- water-solvated [Ru(NO3)2(OH)(H2O)3] complex, octahedral, doublet, ligand bound by 2 O; ligand, in any protonation state: nitrate: ωB97M-V/SMD//B3LYP-D4 with no outer waters IAO-derived charge on the ruthenium atom 1.32 e, average IAO charge per NO3 ligand -0.70 e, IAO charge per coordinated H2O (avg.) 0.18 e, intrinsic atomic orbital (IAO) charge of the hydroxo ligand -0.46 e, IAO charge on the most positive H 0.449 e, electron spin population at the ruthenium centre 0.84